1. AgCu4(PO4)3 [No. 15]: r2SCAN+U volume per atom 11.3 Å³/atom
2. La2Pd3Ge5 [No. 72]: r²SCAN volume per atom 19.6 Å³/atom